DFT results

unsaturated bond on three-coordinate Si (nearest neighbors Ge, O and Si) near the boundary between SiO$_2$ and the (001) face of Si$_{0.5}$Ge$_{0.5}$ strained to the lattice parameter of Si, in the Si$_{0.5}$Ge$_{0.5}$, 0.7 Å away from interface 2
functional: DFT-HSE06
remark: one site in one model; one charge is only metastable; this method failed its lab check on Si and SiC
trap energy E$_T$ − E$_V$ for the 0/-1 transition, with respect to the Si$_{0.5}$Ge$_{0.5}$ valence band: 0.86 eV
(0/-1) charge transition level below the CBM of Si$_{0.5}$Ge$_{0.5}$: -0.12 eV
E$_t$ − E$_v$ (0/-1), a-SiO$_2$: 5.54 eV
thermodynamic transition level (0/-1), energy below the conduction band minimum of amorphous SiO$_2$: 1.93 eV

interstitial H near the Si$_{0.5}$Ge$_{0.5}$/Si(001) heterointerface, Si$_{0.5}$Ge$_{0.5}$ coherent with the Si substrate, 0.0 Å into the Si from interface 1, bonded to 1 Ge + 1 Si at charge +1, bonded to 1 Si at charge -1
functional: DFT-r2SCAN
remark: one site in one model; the same calculation in HSE06 missed its lab check
trap energy E$_T$ − E$_V$ for the +1/-1 transition, with respect to the Si$_{0.5}$Ge$_{0.5}$ valence band: 0.02 eV

interstitial hydrogen near the interface of a HfO$_2$/SiO$_2$ stack on Si$_{0.5}$Ge$_{0.5}$(001) strained to the Si lattice, 6.7 Å into the Si0.5Ge0.5 from interface 1, the upper (001) face of Si0.5Ge0.5 against SiO2, bonded to 1 Ge + 1 Si at charge +1, bonded to 1 Si at charge -1
functional: TASK
remark: one site in one model; a metastable level in HSE06; includes a wider rearrangement of the stack; its depth differs with its charge; the same calculation in HSE06 missed its lab check
trap energy E$_T$ − E$_V$ for the +1/0 transition, with respect to the Si$_{0.5}$Ge$_{0.5}$ valence band: 0.39 eV